* cristobalite-like GeSe₂ in I-42d, point defect Nb_Ge: r2SCAN+rVV10 distance from the Nb atom to its nearest neighbour, Se (charge +1) 2.43 Å, displacement of the Nb atom from the lattice site (charge +1) 0.03 Å, distance from the Nb atom to its nearest neighbour, Se (charge 0) 2.45 Å, displacement of the Nb atom from the lattice site (charge 0) 0.01 Å, distance from the Nb atom to its nearest neighbour, Se (charge -2) 2.48 Å, displacement of the Nb atom from the lattice site (charge -2) 0.32 Å